DFT results

revPBE+D3(BJ) run on (110) ordered RbCl0.5I0.5 surface [P4/mmm], 11.7 Å thick film finished: valence band maximum below the vacuum level = 4.73 eV